Compound & Symmetry & Functional & Stiffness matrix element C11 [GPa] & Stiffness matrix element C12 [GPa] & Stiffness matrix element C13 [GPa] & Stiffness matrix element C22 [GPa] & Stiffness matrix element C23 [GPa] & Stiffness matrix element C33 [GPa] \\
\hline
LaCuMg2S4 & Cmcm & DFT-r2SCAN & 163 & 47.1 & 51.0 & 136 & 56.8 & 115 \\